Simulation summary

At the rev-vdW-DF2 level, Pt7Zn12 in Pbam shows a nearest-neighbor Pt-Pt distance of 2.788 Å, a closest Pt-Zn contact of 2.617 Å and a nearest-neighbor Zn-Zn distance of 2.607 Å.